PBEsol+DMFT gives FeAu3 in I4/mmm a highest long-lived on-site d-electron moment in the paramagnetic (PM) phase of 2.801 μB and a largest instantaneous d-shell moment m_inst of 2.882 μB.
PBEsol+DMFT gives CaF₆Mn in R3̄ (+1.5% biaxial (0001) strain at constant perpendicular cell length) a highest long-lived on-site d-electron moment in the paramagnetic (PM) phase of 2.940 μB and a largest instantaneous d-shell moment m_inst of 3.089 μB.
PBEsol+DMFT predicts that Nb₂PtTi in P4₂/mmc has a highest long-lived on-site d-electron moment in the paramagnetic (PM) phase of 0.148 μB, a largest instantaneous d-shell moment m_inst of 1.738 μB and a quasi-particle mass in units of the bare band mass of 1.146.
PBEsol+DMFT gives BaP₂Pd in Cmcm a highest long-lived on-site d-electron moment in the paramagnetic (PM) phase of 0.011 μB, a largest instantaneous d-shell moment m_inst of 0.777 μB and a quasi-particle mass in units of the bare band mass of 1.013.